DFT results

With r2SCAN meta-GGA, we obtain for CSi₇(100) surface (space group C2/m, #12) (film thickness 7.5 Å) a DOS within ~0.2 eV of EF of 0.310 states/eV per atom.
With HSE06 hybrid DFT, we obtain for NiCu₃ (space group R-3m, #166) a compression modulus of 147 GPa.
Calculations on ordered HgSe₀.₅Te₀.₅(110) surface (space group Pmn2₁, #31) (film thickness 12.0 Å) with HSE12s yield a computed minimum direct band gap of 1.779 eV.
With TPSS, we obtain for Cr5MoGe2 (space group P-4m2) (remark: doubtful: it includes the strain energy of another functional's geometry) a ΔH_mix relative to Cr₃Ge (Pm-3n) and Mo₃Ge (Pm-3n) of 39.19 meV per atom.
With r2SCAN meta-GGA, we obtain for a C atom occupying an As lattice site (3-fold site) in arsenic selenide (space group C2/m, #12) (substitution level 1/12) (remark: doubtful: it includes the strain energy of another functional's geometry) a ΔE_sub of 3.09 eV.
With PBEsol+DMFT, we obtain for a neutral vacancy on the Ir sublattice in Ti₂FeIr (space group Fm-3m, #225) (supercell of 32 atoms) a long-time d-shell moment in the paramagnet (maximum over sites) of 0.959 μ_B and a max. d-shell μ_inst of 1.920 μ_B.
Calculations on the (101) surface of Nb3IrPt2 (space group P4/mmm) (10.9 Å film) with HSE06 hybrid DFT yield a DOS within ~0.2 eV of EF of 0.697 states/eV per atom.
With HSE06 hybrid DFT, we obtain for an As atom occupying a Se lattice site (next to 5 Ba and 1 Ca) in ordered Ba₀.₇₅Ca₀.₂₅Se (space group Cmmm, #65) (substitution level 1/16) a unit-cell edge length a of 9.204 Å, a b lattice parameter of 12.97 Å, a unit-cell parameter c of 4.567 Å, an avg. dopant–NN distance (6 neighbors) of 3.270 Å and an atomic volume change ΔΩ/Ω0 of 0.307 %.
Calculations on a film, in (10-11) orientation, of silica (film thickness ~14 Å) with HISS yield a computed minimum direct band gap of 4.888 eV.
With DFT (PBEsol), we obtain for a (100) film of NbIr2Cu (about 8 Å thick ({110} on the underlying tetragonal axes)) a work function of 4.71 eV.
Calculations on a neutral vacancy on the N sublattice in Y₄CNS₂ (space group P-3m1, #164) (32-atom simulation cell, with respect to the elemental phases) with r2SCAN+rVV10 (remark: doubtful: it includes the strain energy of another functional's geometry) yield an E_form of 4.84 eV.
Calculations on a Cu atom occupying a Pt lattice site (next to 6 S) in a sheet of Pt₃SeS₅ (substitution level 1/9) with DFT (PBEsol) (remark: doubtful) yield a work function of 5.44 eV.
With r2SCAN+D3(BJ), we obtain for P substituting for Te (6-fold site) in beta-As2Te3 (space group R-3m) (1 in 21) a computed largest gap near EF of 0.378 eV and a computed HOMO-LUMO gap of 0.000 eV. Experimentally, undoped As2Te3 (amorphous) has an optical gap of 0.82 eV (298 K, Tauc extrapolation, optical absorption).
With BEEF-vdW, we obtain for Pd₅Al₂(001) surface (space group C2/c, #15) (film thickness 7.1 Å) (remark: doubtful: it includes the strain energy of another functional's geometry) a surface energy σ of 1.52 J/m^2.
Calculations on a neutral Ge-on-Sn antisite in Hf2SnGeO8 (space group Cmm2) (48-atom cell, from the pure elements) with PET-MAD-S 1.6 (machine-learned potential) yield an E_form of 0.53 eV.
With DFT (PBEsol), we obtain for a film, in (010) orientation, of ordered CaGa₁.₅Al₀.₅ (≈9-Å-thick layer, indices in the ordered crystal's lattice basis) a unit-cell edge length a of 7.286 Å, a b lattice parameter of 10.48 Å, a mean nearest-neighbour distance of 2.791 Å and a distance between the outermost atomic planes of 7.019 Å.